compound & symmetry & system & functional & remark & result \\
\hline
tetragonal CdRbP & P4/nmm & - & PET-OMat-S+D3(BJ) (machine-learned potential) & - & isotropic shear modulus μ (Hill approximation) 17.15 GPa; E_VRH 43.06 GPa; elastic stiffness c11 63.52 GPa; elastic stiffness c12 13.12 GPa; elastic stiffness c13 16.52 GPa; elastic stiffness c33 46.26 GPa \\
triclinic CdZnBe4Se6 & P1 & - & PBEsol & - & bulk modulus 71 GPa \\
rhombohedral Zn3CdS2Se2 & R3m & - & PBEsol & - & enthalpy of formation -0.7 eV atom⁻¹ \\
tetragonal CoAgCuBr4 & I-4 & - & PBE0 & without LO-TO splitting & top zone-centre optical mode 233 cm^-1 \\
hexagonal Nb2N & P63/mmc & same cell size and shape as Mo2N & PBEsol & - & average nearest-neighbor distance 2.136 angstrom; avg. NN distance at the Nb site (3 neighbors) 2.136 angstrom \\
monoclinic Zn3CaTe4 & Pm & - & r2SCAN & - & crystallographic density D_x 4.820 g/cm3; average nearest-neighbor distance 2.690 angstrom; length of lattice vector a 7.349 angstrom; cell parameter along the b axis 4.415 angstrom; lattice constant c 7.928 angstrom; conventional-cell β 90.32 ° \\
rhombohedral BiEr2Te & R-3m & - & r2SCAN & doubtful: the cell isn't fully relaxed & enthalpy of formation -1.7 eV atom⁻¹ \\
HfIrCu & Cmcm & - & AM05 & - & density of electronic states g(E) within roughly 0.2 eV on either side of the Fermi level 0.568 states/eV per atom \\
alpha-Ti & P63/mmc & - & PBEsol+SOC & - & density of electronic states g(E) within roughly 0.4 eV on either side of the Fermi level 1.307 states/eV per atom \\
hexagonal Nb6CN5 & P-6m2 & - & PET-OMat-S (machine-learned potential) & - & elastic stiffness c44 178.9 GPa; Hill-averaged Poisson ratio 0.234; longitudinal wave speed c_L in a polycrystal 8.483 km/s; transverse elastic wave velocity in the polycrystal 4.997 km/s; elastic-constant Debye temperature T_D 736.5 K \\
tetragonal Al6PAs5 & P-4m2 & under an applied pressure of 4 GPa & r2SCAN & - & dilatation ΔV/V -4.506 % \\
tetragonal In2LuLa5N2 & I4/mmm & - & HSE06 & - & elastic stiffness c33 138.3 GPa; elastic stiffness c44 53.93 GPa; Hill-averaged Poisson ratio 0.227; longitudinal wave speed c_L in a polycrystal 4.419 km/s; transverse elastic wave velocity in the polycrystal 2.628 km/s; elastic-constant Debye temperature T_D 292.4 K \\
tetragonal GaLaSi & I41md & - & r2SCAN & without LO-TO splitting & top zone-centre optical mode 350 cm^-1 \\
trigonal Al5GaSbAs5 & P3m1 & - & MS2 & - & cell volume per atom 24 Å³/atom \\
LuInB2O6 & R-3 & - & r2SCAN & - & static k value 11 \\
hexagonal AlNaSbH & P63mc & - & PBEsol & - & lowest optical-branch frequency at the BZ center (negative for an imaginary mode) 42.46 cm^-1; average electronic part of the relative permittivity 7.947; orientationally averaged refractive index in the long-wavelength limit 2.819; optical anisotropy Δn (n_e − n_o) -0.705 \\